First-principles data

Crystal  Space group  Functional  Result
Mg3CaO4  Pmmm  DFT-r2SCAN  density ρ 3.496 g/cm^3; mean distance to the closest neighbouring atom 2.128 angstrom; lattice parameter along the a axis 3.064 angstrom; b lattice parameter 4.428 angstrom; c lattice constant 6.197 angstrom; average distance from the Ca site to its 6 nearest neighbors 2.264 angstrom
Rb2SnCl2Br4  C2/m  DFT-r2SCAN  density ρ 3.805 g/cm^3; mean distance to the closest neighbouring atom 2.752 angstrom; lattice parameter along the a axis 12.85 angstrom; b lattice parameter 7.527 angstrom; c lattice constant 7.618 angstrom; lattice parameter β (conventional cell) 126.3 degrees
AuH4WNS4  I-4  r²SCAN+D3(BJ)  density ρ 4.895 g/cm^3; mean distance to the closest neighbouring atom 1.703 angstrom; lattice parameter along the a axis 7.932 angstrom; c lattice constant 5.684 angstrom; average distance from the Au site to its 4 nearest neighbors 2.490 angstrom
ZrHf2W  P4/mmm  DFT-PBEsol  density ρ 13.17 g/cm^3; mean distance to the closest neighbouring atom 2.898 angstrom; lattice parameter along the a axis 3.328 angstrom; c lattice constant 7.195 angstrom; average distance from the Hf site to its 13 nearest neighbors 3.091 angstrom
AlS  Pnnm  DFT-PBEsol  density ρ 2.170 g/cm^3; mean distance to the closest neighbouring atom 2.297 angstrom; lattice parameter along the a axis 5.390 angstrom; b lattice parameter 9.314 angstrom; c lattice constant 3.600 angstrom; average distance from the Al site to its 4 nearest neighbors 2.374 angstrom
V4CrMo3  Fmmm  DFT-r2SCAN  density ρ 8.136 g/cm^3; mean distance to the closest neighbouring atom 2.584 angstrom; lattice parameter along the a axis 6.059 angstrom; b lattice parameter 8.374 angstrom; c lattice constant 8.747 angstrom; average distance from the Cr site to its 8 nearest neighbors 2.622 angstrom
MgY3C  Pm-3m  DFT-r2SCAN  density ρ 4.042 g/cm^3; mean distance to the closest neighbouring atom 2.703 angstrom; lattice parameter along the a axis 4.993 angstrom; average distance from the C site to its 6 nearest neighbors 2.497 angstrom
Sr2Zn2GeSn  P-6m2  DFT-r2SCAN  density ρ 5.212 g/cm^3; mean distance to the closest neighbouring atom 2.857 angstrom; lattice parameter along the a axis 4.481 angstrom; c lattice constant 9.113 angstrom; average distance from the Sr site to its 12 nearest neighbors 3.448 angstrom